ωB97M-V//ωB97X-D3(BJ) gives the gas-phase dissociation Ir(NMe2)3⁺ → Ir(NMe2)2 + NMe2⁺ (rearranged) (remark: not checked against measurements) a D(0 K) of 1.93 eV.

ωB97M-V//ωB97X-D3(BJ) gives NCO⁻ loss from V(NCO)4⁻ to form V(NCO)3 in the gas phase (remark: not checked against measurements; far from the other functionals; a structure keeps a stray imaginary mode) a D(0 K) of 3.95 eV.

ωB97M-V//ωB97X-D3(BJ) gives the gas-phase dissociation Y(OH)(OiPr)2⁻ → Y(OiPr)2⁻ + OH (remark: not checked against measurements) a D(0 K) of 4.83 eV.

ωB97M-V//ωB97X-D3(BJ) predicts that the gas-phase dissociation CuF(hfac)⁻ → CuF + hfac⁻ (hfac: hexafluoroacetylacetonato) (remark: not checked against measurements) has a D(0 K) of 2.30 eV.

ωB97M-V//ωB97X-D3(BJ) predicts that the gas-phase dissociation Cr(CO)4(NCMe)⁺ → Cr(CO)4⁺ + MeCN (NCMe: acetonitrile) (remark: not checked against measurements; far from the other functionals; the double hybrid and the other functionals disagree; a ground state's spin is unsure) has a D(0 K) of 1.35 eV.

ωB97M-V//ωB97X-D3(BJ) predicts that the gas-phase dissociation AlH(NMe2)2⁺ → AlH(NMe2) + NMe2⁺ (rearranged) (remark: not checked against measurements) has a D(0 K) of 2.02 eV.

ωB97M-V//ωB97X-D3(BJ) predicts that the gas-phase dissociation MgPh2⁻ → MgPh + Ph⁻ (remark: not checked against measurements) has a D(0 K) of 2.50 eV.

ωB97M-V//ωB97X-D3(BJ) gives the gas-phase dissociation RuH(hfac)(CO)2⁻ → Ru(hfac)(CO)2 + H⁻ (hfac: hexafluoroacetylacetonato) (remark: not checked against measurements) a D(0 K) of 3.86 eV.

ωB97M-V//ωB97X-D3(BJ) predicts that the gas-phase dissociation Ru(CO)3(NCMe)⁻ (rearranged) → Ru(CO)3⁻ + MeCN (NCMe: acetonitrile) (remark: not checked against measurements; the ion may have a lower form) has a D(0 K) of 0.72 eV.

ωB97M-V//ωB97X-D3(BJ) gives the gas-phase dissociation PdF(hfac)⁻ → Pd(hfac) + F⁻ (hfac: hexafluoroacetylacetonato) (remark: not checked against measurements) a D(0 K) of 3.09 eV.

ωB97M-V//ωB97X-D3(BJ) predicts that the gas-phase dissociation Si(allyl)(OMe)3⁺ → Si(OMe)3 + allyl⁺ (remark: not checked against measurements) has a D(0 K) of 3.27 eV.

ωB97M-V//ωB97X-D3(BJ) gives the gas-phase dissociation ScEt2(NH2)⁻ (rearranged) → ScEt(NH2) + C2H5⁻ (remark: not checked against measurements) a D(0 K) of 3.31 eV.

ωB97M-V//ωB97X-D3(BJ) gives the gas-phase dissociation TiCl3(hmds)⁺ → TiCl2(hmds)⁺ (rearranged) + Cl (hmds: bis(trimethylsilyl)amido) (remark: not checked against measurements) a D(0 K) of 1.62 eV.

ωB97M-V//ωB97X-D3(BJ) predicts that the gas-phase dissociation Sb(SiMe3)Cl2⁺ → Sb(SiMe3)Cl + Cl⁺ (remark: not checked against measurements) has a D(0 K) of 8.29 eV.

ωB97M-V//ωB97X-D3(BJ) gives the gas-phase dissociation Sc(SMe)3⁻ → Sc(SMe)2 + SMe⁻ (remark: not checked against measurements) a D(0 K) of 3.14 eV.

ωB97M-V//ωB97X-D3(BJ) gives the gas-phase dissociation CoCp(C4H6)⁻ (rearranged) → Co(C4H6) + Cp⁻ (ligand: butadiene) (remark: not checked against measurements; the double hybrid and the other functionals disagree; a ground state's spin is unsure) a D(0 K) of 2.36 eV.

ωB97M-V//ωB97X-D3(BJ) gives the gas-phase dissociation LaCl2(NEt2)⁺ → LaCl2⁺ + NEt2 (remark: not checked against measurements) a D(0 K) of 2.27 eV.

ωB97M-V//ωB97X-D3(BJ) predicts that the gas-phase dissociation TeCl(NHtBu)⁺ → Te(NHtBu) + Cl⁺ (remark: not checked against measurements; the ion is at best metastable) has a D(0 K) of 7.91 eV.

ωB97M-V//ωB97X-D3(BJ) gives the gas-phase dissociation SbCl3(OMe2)⁺ → SbCl2(OMe2)⁺ + Cl (remark: not checked against measurements) a D(0 K) of 0.77 eV.

ωB97M-V//ωB97X-D3(BJ) predicts that the gas-phase dissociation VCpF⁻ → VF + Cp⁻ (remark: not checked against measurements; a ground state's spin is unsure; the ion is at best metastable; a dipole-bound anion wouldn't show in this basis) has a D(0 K) of 2.65 eV.

ωB97M-V//ωB97X-D3(BJ) predicts that the gas-phase dissociation NbPhCl4⁺ → NbCl4 + Ph⁺ (remark: not checked against measurements) has a D(0 K) of 1.40 eV.

ωB97M-V//ωB97X-D3(BJ) predicts that the gas-phase dissociation Ti(NHMe)(NMe2)3⁻ → Ti(NHMe)(NMe2)2 + NMe2⁻ (remark: not checked against measurements) has a D(0 K) of 3.23 eV.

ωB97M-V//ωB97X-D3(BJ) gives the gas-phase dissociation Mo(vtms)(CO)5⁺ → Mo(vtms)(CO)4 + CO⁺ (vtms: vinyltrimethylsilane) (remark: not checked against measurements; far from the other functionals; a structure keeps a stray imaginary mode) a D(0 K) of 8.12 eV.